Calculated properties

1. SrNbSi₂O₇ [C2]: r2SCAN shifted to the HSE06 gap refractive index at long wavelengths 1.81, electronic permittivity 3.28, refractive index at 589 nm 1.89, birefringence at long wavelengths 0.056, birefringence at 589 nm 0.067, onset of direct absorption at 1 per μm 2.39 eV
2. LaYO₃ [Imma]: r²SCAN elastic constant (C44) 64.2 GPa, elastic constant (C55) 45.1 GPa, elastic constant (C66) 60.0 GPa